Computed values

Q: What does B3LYP-D4/C-PCM with no outer waters give for [ReO₃(C₂H₄O₂)(OH)]⁰(aq) (distorted trigonal bipyramidal, singlet, ligand bound by 1 carboxyl O, protonated at carboxyl O; ligand, in any protonation state: acetate)?
A: The bond length from Re to the ligand's carboxyl O is 2.491 Å, the shortest bond length from Re to oxo is 1.710 Å, the longest bond length from Re to oxo is 1.716 Å and the bond length from Re to hydroxide is 1.880 Å.

Task: estimate the DD-r2SCAN result for a Cl dopant on a C site (Cl(C)) in 3C-SiC (F-43m) (total magnetic moment 1 μB for q = +2 and 0 μB for q = +1) (remark: such barriers missed their lab check, and real ones can be far lower).
Answer: classical capture barrier from the configuration-coordinate curves (electron capture at charge +2) 0.51 eV and Marcus capture barrier (electron capture at charge +2) 0.47 eV

Q: What does r2SCAN+rVV10 give for the reaction Si-Si + NH3 → Si-NH2 + H-Si of one molecule with one Si-Si bond in amorphous hydrogenated silicon-rich nitride (SiN:H) with 13 atomic percent hydrogen (simulation cell Si₅₂N₅₆H₁₆) (one typical scissile bond of 2.36 Å, first coordination shell of the attacked Si: 1 H, 2 N, 1 Si, of the leaving Si: 3 N, 1 Si at 104°, 107° and 116° from the bond) (remark: barely checked against measurements; the glass is a bond-switching model; probably about 0.2 eV too low, to judge by coupled cluster on molecules)?
A: The transition-state energy (relative to the free gas and the empty glass) is 2.26 eV and the activation barrier (from the molecule's lowest state beside the bond) is 1.31 eV.

Task: estimate the RPBE at r2SCAN's lattice result for the complex formed by a C dopant on a P site and a Sn dopant on an In site (C(P)–Sn(In)) in zinc-blende InP (charge 0, C3v symmetry, local vibrational mode: the highest of 2, mainly a stretch of Sn-C).
Answer: harmonic wavenumber (64-site cell, one k-point) 522 cm-1

Task: estimate the ωB97M-V/C-PCM//B3LYP-D4 with no outer waters result for [TiO(OH)₄]²⁻(aq) + C₂H₆O₂(aq) ⇌ [TiO(C₂H₄O₂)(OH)₂]²⁻(aq) + 2 H₂O (ligand, in any protonation state: ethylene glycol) (remark: not checked against measurements, and ωB97M-V/SMD's mean absolute error on binding constants is 9.3 log units).
Answer: log10 of the equilibrium constant at 25 °C 2.8

Task: estimate the r2SCAN+rVV10//rev-vdW-DF2 result for CCHCHCHCC adsorbed on the Ir(111) surface precovered with 3.9 × 10^14 N atoms/cm² (surface cell area 1.03 nm²) (remark: the same calculation in rev-vdW-DF2 missed its lab check on clean surfaces).
Answer: formation energy (against CH4(g) and H2(g)) 7.94 eV and change in adsorption energy from the clean surface (positive if weaker) 1.01 eV

Task: estimate the r2SCAN on r2SCAN+rVV10 geometries result for one NH3 molecule in glassy Si₄O₅N₂ (at one cell's bottleneck, in a ring of 8 Si, 3 N and 5 O atoms, centred 2.03 Å from the nearest atom of the undisturbed glass, closest contact H to O 1.94 Å) (remark: not checked against measurements; a learned potential made the glass; a lower path may be missing).
Answer: barrier to permeation (highest point of the easiest path through the glass, relative to the free gas) 1.77 eV and barrier to diffusion (highest point of the easiest path through the glass, relative to the lowest site) 2.36 eV

Task: estimate the optB88-vdW//rev-vdW-DF2 result for the reaction 49/13 ZrAl3(s) + Zr(N(CH3)2)3Cp(g) → 27/13 Al4C3(s) + 3 AlN(s) + 62/13 ZrC(s) + 23/2 H2(g) (remark: this method missed its lab check, putting depositions too far uphill).
Answer: electronic reaction energy -11.22 eV, reaction free energy with each gas at 1 bar (200 °C) -18.89 eV, reaction free energy with each gas at 1 bar (300 °C) -19.93 eV and reaction free energy with each gas at 1 bar (400 °C) -21.00 eV

Q: What does PBEsol on HSE06 geometries give for Zr on Hf's site in HfO2 (Pca21) (charge -1, spin 1/2, about C1 symmetry, nucleus: Zr with 7 O at 2.10 to 2.29 Å, part of the defect and with the most spin) (remark: not checked against measurements; the electron may be partly the host's own)?
A: The quadrupole coupling eQVzz/h of ⁹¹Zr is 28.2 MHz.

Q: What does r2SCAN-D4//ωB97X-D3(BJ) give for an intermediate in the gas-phase formation of WH(PH₂)(CO)₅ from W(CO)₅ and PH₃ via oxidative addition (singlet state, old and new bonds both present) (remark: not checked against measurements)?
A: The enthalpy at 298 K relative to the separated reactants is -73.1 kJ/mol.

Task: estimate the G0W0@ωB97X-D3(BJ)//ωB97X-D3(BJ) result for gaseous AlMe2 (name: dimethylaluminium) (remark: not checked against measurements).
Answer: binding energy of occupied level 7 (counted from the highest, with levels of like energy grouped) 14.1 eV and binding energy of occupied level 8 (counted from the highest, with levels of like energy grouped) 21.9 eV

Task: estimate the r2SCAN on HSE06 geometries result for the complex formed by a Cd dopant on a Ga site and a Mg dopant on a Ga site (Cd(Ga)–Mg(Ga)) in cubic GaP (charge -1, spin 1/2, about Cs symmetry, nucleus: P with 3 Ga at 2.33 to 2.35 Å and 1 Mg at 2.48 Å, 3.89 Å from the atom with the most spin).
Answer: net spin on the atom (in its Voronoi cell) 0.073 electrons

Q: What does dielectric-dependent r2SCAN hybrid on r2SCAN geometries give for substitutional P on the As site at the Ga-core undissociated 60° dislocation in GaAs (F-43m) (Burgers vector 1/2⟨110⟩, line along ⟨110⟩, glide plane (111), core structure: glide set, with a 5/7 ring and a single period, one defect per 16.0 Å of line) (remark: the same calculation in r2SCAN missed its lab check in Si)?
A: The binding energy to the dislocation (positive if they attract, charge 0) is 0.14 eV.

Q: What does HSE06 give for Sn on La's site in hexagonal La2O3 (P-3m1) (net spin 0 μB at charge +1 and 1 μB at charge 0, in a metastable form at charge +1) (remark: one charge is never the lowest (negative U))?
A: The mass-weighted displacement ΔQ between the charge states (+1/0) is 3.72 amu^½ Å and the largest displacement of an atom between the charge states (+1/0) is 0.20 Å.

Task: estimate the RPBE result for F bound to a monovacancy in Co (P6₃/mmc) (FM, F coordinated by 9 Co).
Answer: Bader charge of F -0.71 e, Bader volume of F 9.3 Å³, magnetic moment of F 0.12 μB and change in total magnetic moment from the perfect crystal -0.5 μB

Q: What does RPBE-D3//r2SCAN+rVV10 give for SiH3(NMe2) adsorbed on diamond(111), with one H on each top C atom (non-dissociative adsorption, θ = 1.14 nm⁻²) (remark: not checked against measurements)?
A: The adsorption energy (negative if bound) is -0.38 eV.

Task: estimate the r2SCAN+rVV10 result for an isolated W adatom on Mo(110) with 25% Zr in the top layer (remark: this method missed its lab check on metal adatoms; the added element's arrangement is assumed).
Answer: adsorption energy from the free atom (negative if bound) -6.599 eV

Task: estimate the HSE06 result for the complex formed by a B dopant on a Mg site and an O vacancy defect (B(Mg)–Vac(O)) in periclase (MgO) (charge +2, spin 1/2, about Cs symmetry, nucleus: O with 6 Mg at 2.08 to 2.13 Å, 3.67 Å from the atom with the most spin).
Answer: principal ¹⁷O hyperfine value (smallest in size) -12.0 MHz, principal ¹⁷O hyperfine value (middle in size) -12.0 MHz, principal ¹⁷O hyperfine value (largest in size) -19.8 MHz and core-polarization part of the isotropic ¹⁷O hyperfine coupling 1.79 MHz

Task: estimate the r2SCAN+rVV10 result for the reaction Hf-N + HCl → Hf-Cl + H-N of one molecule with one Hf-N bond in glassy Hf₂Si₂O₅N₂ (at one 2.55 Å bond picked as typical, with the attacked Hf bonded to 3 N and 3 O, and the leaving N to 2 Si and 2 Hf at angles of 94°, 97° and 132° to the bond) (remark: this method missed its lab check on reaction energies; a learned potential made the glass; other bonds change too; the search is unsure in glasses with a metal; the molecule falls apart with no barrier; the attacked bond doesn't fully break; includes a lasting rearrangement of the glass).
Answer: reaction energy (from the free gas and the empty glass, negative if favourable) -0.09 eV

Task: estimate the r2SCAN with HSE06 band edges result for a Be dopant on a Zn site (Be(Zn)) in Zn₄SeS₃ (P-43m) (ordered alloy, under the most favorable growth conditions for the defect, Δμ_Be = -0.47 eV and Δμ_Zn = 0 eV relative to the elemental phases) (remark: not checked against measurements).
Answer: formation energy with Fermi level at valence band top (charge +2) 1.13 eV, formation energy with Fermi level at valence band top (charge 0) 0.27 eV and formation energy with Fermi level in mid gap 0.27 eV

Task: estimate the HSE06 on r2SCAN+rVV10 geometries result for a ZrSSe/ZrS₂ van der Waals bilayer in AbC BcA stacking, upper ZrSSe layer with S facing ZrS₂, Se facing vacuum and Zr in between (atomic planes listed from the bottom, A/B/C for anions, layers strained to share one in-plane unit cell) (remark: not checked against measurements).
Answer: valence band maximum relative to the vacuum above (at Γ) -6.408 eV, share of the valence band maximum on layer 1 from the bottom 0.00 %, share of the valence band maximum on layer 2 from the bottom 100 %, conduction band minimum relative to the vacuum above (at M) -5.217 eV, share of the conduction band minimum on layer 1 from the bottom 59 % and share of the conduction band minimum on layer 2 from the bottom 41 %

Task: estimate the PBEsol ΔSCF on r2SCAN geometries result for a Ta atom (bonded to 5 N at 2.06 to 2.38 Å; 2.1 Å from the defect's centre; in the electrode's outer plane) at an O vacancy (1.9 Å into the monoclinic HfO2(001) from the electrode's outer plane) in a stack of TaN(001)/m-HfO₂(001)/TaN(001) MIM structure (remark: atoms' shifts narrowly missed their lab check; one small model of the interface; the stack has a lower, rebuilt form; atoms move off their sites).
Answer: difference of the Ta 4f binding energy from that of gaseous TaF5 (the solid's counted from the Fermi level, and the gas's from the vacuum level) -11.58 eV, core-level Ta 4f binding-energy shift (relative to the mean line inside the electrode without the defect) -0.07 eV, initial-state part of the Ta 4f shift (relative to the mean line inside the electrode without the defect) -0.11 eV and final-state (screening) part of the Ta 4f shift (relative to the mean line inside the electrode without the defect) 0.04 eV

Task: estimate the RPBE result for N₂ on an otherwise clean Cu(100) surface (non-dissociative adsorption, θ = 0.99 nm⁻²).
Answer: shortest bond from adsorbate N to surface Cu 2.07 Å

Q: What does r²SCAN give for an O atom (bonded to 2 In and 1 Ga; to 2 In and 2 Ga without the defect; 2.57 Å from the defect) at interstitial H (charge -1; as a hydroxyl; nearest metals Ga at 2.4 Å, In at 2.7 Å, Ga at 2.8 Å, Ga at 3.0 Å and Ga at 3.0 Å) in amorphous 3:2:1 indium-gallium-zinc oxide (remark: not checked against measurements; a learned potential made the glass; metals trap two of the electrons, and in HSE06 such forms are almost never as stable as charge +1; without the cell's charged background, about 0.2 eV higher per unit of positive charge; with the core hole its sign may differ)?
A: The initial-state O 1s binding-energy shift (relative to its element's mean in the defect-free film) is -0.73 eV and the initial-state O 1s binding-energy shift (relative to the same atom without the defect) is -0.54 eV.